Calculated properties

NiIrWO6 (#35) | r2SCAN meta-GGA | bulk elastic modulus 215 GPa
BaHfN2 (#33) | r2SCAN meta-GGA | bulk elastic modulus 88 GPa